Calculations on La2ZrO5 (Cmcm) with HSE yield a computed max. energy gap near EF of 5.093 eV and a computed energy separation between the highest filled and lowest empty states of 5.093 eV.